| Compound | Case | Theory | Total net Bader charge summed over the adsorbate atoms [e] | Work-function difference between the surface with and without the adsorbate [eV] | Highest harmonic wavenumber of the adsorbate [cm⁻¹] |
|---|---|---|---|---|---|
| HCOO* on O-precovered Ru(0001), 5.9 O nm⁻² | surface cell area 1.02 nm² | rev-vdW-DF2 | -0.53 | -0.28 | 2975 |